{"compound": "Lu2Se4Zn", "space_group": "R-3m", "method": "r²SCAN", "volumetric mass density [g/cm^3]": 6.73, "energy above the lowest-energy combination of other phases [meV/atom]": 32, "cohesive energy [eV/atom]": 4.60}
{"compound": "C5Ti4W", "space_group": "P63/mmc", "method": "r²SCAN", "volumetric mass density [g/cm^3]": 7.14, "energy above the lowest-energy combination of other phases [meV/atom]": 6, "cohesive energy [eV/atom]": 7.32, "D(E_F) [per eV per atom]": 0.11}
{"compound": "Cl6Li2Ti", "space_group": "R-3", "method": "r2SCAN+rVV10", "volumetric mass density [g/cm^3]": 2.42, "energy above the lowest-energy combination of other phases [meV/atom]": -5, "cohesive energy [eV/atom]": 3.78}
{"compound": "NaLiMgGeSe4", "space_group": "I-4", "method": "r2SCAN+rVV10", "volumetric mass density [g/cm^3]": 3.69, "energy above the lowest-energy combination of other phases [meV/atom]": 5, "cohesive energy [eV/atom]": 3.47}
{"compound": "BaS4W", "space_group": "Pnma", "method": "r2SCAN+rVV10", "volumetric mass density [g/cm^3]": 4.54, "cohesive energy [eV/atom]": 5.06}
{"compound": "O5TaV", "space_group": "P2/c", "method": "r2SCAN+U+rVV10", "volumetric mass density [g/cm^3]": 6.71, "energy above the lowest-energy combination of other phases [meV/atom]": 33}
{"compound": "Hf3ZrSi4O16", "space_group": "P-4m2", "method": "r²SCAN", "volumetric mass density [g/cm^3]": 6.36, "energy above the lowest-energy combination of other phases [meV/atom]": 0, "cohesive energy [eV/atom]": 7.15}
{"compound": "K2(NO2)Br", "space_group": "Pbca", "method": "r2SCAN+rVV10", "volumetric mass density [g/cm^3]": 2.42, "energy above the lowest-energy combination of other phases [meV/atom]": 33, "cohesive energy [eV/atom]": 3.63}
{"compound": "CuIr2Rh2", "space_group": "R-3m", "method": "r²SCAN", "volumetric mass density [g/cm^3]": 15.97, "energy above the lowest-energy combination of other phases [meV/atom]": 36, "cohesive energy [eV/atom]": 5.79, "D(E_F) [per eV per atom]": 0.88}
{"compound": "CuLaOS", "space_group": "P4/nmm", "method": "r²SCAN", "volumetric mass density [g/cm^3]": 6.17, "energy above the lowest-energy combination of other phases [meV/atom]": -22, "cohesive energy [eV/atom]": 5.67, "observed": "density 6.14 g/cm³ (measured density)"}
{"compound": "La3N2", "space_group": "Fddd", "method": "r2SCAN+rVV10", "volumetric mass density [g/cm^3]": 6.63, "energy above the lowest-energy combination of other phases [meV/atom]": 33, "cohesive energy [eV/atom]": 5.72, "D(E_F) [per eV per atom]": 0.52}
{"compound": "As4CdIn2Sn", "space_group": "I-42m", "method": "r2SCAN+rVV10", "volumetric mass density [g/cm^3]": 5.63, "energy above the lowest-energy combination of other phases [meV/atom]": 1, "cohesive energy [eV/atom]": 3.06}
{"compound": "Tl2Ba2O3", "space_group": "R-3m", "method": "r2SCAN+rVV10", "volumetric mass density [g/cm^3]": 7.92, "energy above the lowest-energy combination of other phases [meV/atom]": 50, "cohesive energy [eV/atom]": 4.44}
{"compound": "NbTe4Ti", "space_group": "P21/m", "method": "r2SCAN+D4", "volumetric mass density [g/cm^3]": 6.59, "energy above the lowest-energy combination of other phases [meV/atom]": 13, "D(E_F) [per eV per atom]": 0.51}
{"compound": "NaSi", "space_group": "P42/nmc", "method": "r2SCAN+rVV10", "volumetric mass density [g/cm^3]": 1.82, "cohesive energy [eV/atom]": 3.02}
{"compound": "GeSi64", "space_group": "P-43m", "method": "r²SCAN", "volumetric mass density [g/cm^3]": 2.38, "energy above the lowest-energy combination of other phases [meV/atom]": 70, "cohesive energy [eV/atom]": 4.59, "D(E_F) [per eV per atom]": 0.25}
{"compound": "GeLa2O12Sc2SiSr2", "space_group": "R3", "method": "r²SCAN", "volumetric mass density [g/cm^3]": 5.88, "energy above the lowest-energy combination of other phases [meV/atom]": 56, "cohesive energy [eV/atom]": 6.44}
{"compound": "K3NbS3Te", "space_group": "P1", "method": "r2SCAN+rVV10", "volumetric mass density [g/cm^3]": 2.88, "energy above the lowest-energy combination of other phases [meV/atom]": 40, "cohesive energy [eV/atom]": 3.97}
{"compound": "Co4Ga2Sc9Si", "space_group": "P4/mmm", "method": "r²SCAN", "volumetric mass density [g/cm^3]": 4.72, "energy above the lowest-energy combination of other phases [meV/atom]": 70, "cohesive energy [eV/atom]": 4.52, "D(E_F) [per eV per atom]": 0.47}
{"compound": "N2O2RbThY2", "space_group": "R-3m", "method": "r2SCAN+rVV10", "volumetric mass density [g/cm^3]": 7.02, "cohesive energy [eV/atom]": 6.32, "D(E_F) [per eV per atom]": 0.186}
{"compound": "BaO2Pb", "space_group": "C2/c", "method": "r2SCAN+rVV10", "volumetric mass density [g/cm^3]": 8.00, "energy above the lowest-energy combination of other phases [meV/atom]": 45, "cohesive energy [eV/atom]": 4.85}
{"compound": "CdGe2MgP4", "space_group": "I-4", "method": "r2SCAN+rVV10", "volumetric mass density [g/cm^3]": 3.82, "energy above the lowest-energy combination of other phases [meV/atom]": 4, "cohesive energy [eV/atom]": 3.46}
{"compound": "Sr2TaN3", "space_group": "C2/c", "method": "r²SCAN", "volumetric mass density [g/cm^3]": 6.20, "energy above the lowest-energy combination of other phases [meV/atom]": -156, "cohesive energy [eV/atom]": 5.68}
{"compound": "BaGeLa2Se2", "space_group": "Cmcm", "method": "r2SCAN+rVV10", "volumetric mass density [g/cm^3]": 5.90, "energy above the lowest-energy combination of other phases [meV/atom]": 94, "cohesive energy [eV/atom]": 5.19, "D(E_F) [per eV per atom]": 0.30}